Calculated properties

Formula & Case & Functional & Remark & Reaction energy with each species adsorbed separately [eV] \\
\hline
the reaction CH* → C* + H* on Mo(110) precovered with 10.7 O per nm² & 1.12 nm² cell & r2SCAN+rVV10//rev-vdW-DF2 & not checked against measurements; the layer rearranges into a lower form than its reference; the layer has a lower arrangement that the search missed & -0.14 \\
reaction Ru(chd)(CO)3* + O* → Ru(CO)3* + cyclo[CH(O)CH2CH2CHCHCH]* on Ru(0001) & chd: 1,3-cyclohexadiene & rev-vdW-DF2 & this method puts whole depositions too far uphill & 0.28 \\